First-principles data

## Re substituting for Mo at the Σ9 (114)[1-10] symmetric tilt grain boundary in bcc Mo, one Re atom per 0.21 nm² of boundary, pulled along its normal at 0 K with the lateral lattice held, 36-site bicrystal 4.5 Å across at its narrowest with boundaries 14 Å apart, strain counted from the clean bicrystal's length, tension positive
RPBE results
normal stress σn (ε = 0%): 0.8 GPa
normal stress σn (ε = 3%): 10.1 GPa
normal stress σn (ε = 6%): 17.9 GPa
normal stress σn (ε = 9%): 23.8 GPa
normal stress σn (ε = 12%): 27.7 GPa
normal stress σn (ε = 13.5%): 28.8 GPa

## interstitial H in amorphous In-Ga-Zn oxide (In:Ga:Zn = 1:3:2), mean over samples
HSE06 (relaxed in HSE06) + transition-state theory with r2SCAN prefactors results
remark: a learned potential made the glass; the activation energy is too high, to judge by measurements
log10 diffusion coefficient (cm²/s) of the defect with charge +1 at T = 100 °C: -19.0
log10 diffusion coefficient (cm²/s) of the defect with charge +1 at T = 200 °C: -15.2
log10 diffusion coefficient (cm²/s) of the defect with charge +1 at T = 300 °C: -12.8
log10 diffusion coefficient (cm²/s) of the defect with charge +1 at T = 400 °C: -11.1